We ran RPBE on diffusion of the pair of substitutional As and a vacancy on Si sites along the Σ11 (113)[1-10] symmetric tilt grain boundary in fluorite CoSi2 (remark: not checked against measurements) and found that its defect segregation energy with respect to bulk CoSi2 (negative = bound) is -1.55 eV.

When diffusion of the Co self-interstitial along the coincidence interface of Si-terminated CoSi2(111) with N-terminated WC-type TaN(0001) (periodic interface cell with 7:12 surface cells, 10.9° between the lattices, TaN strain -2.2% × -2.2%) is calculated with r2SCAN (remark: this method missed its lab check; an idealized interface; not relaxed in its magnetic state; a lower structure may exist; the clean interface may be only metastable), the defect segregation energy with respect to bulk CoSi2 (negative = bound) is -0.04 eV.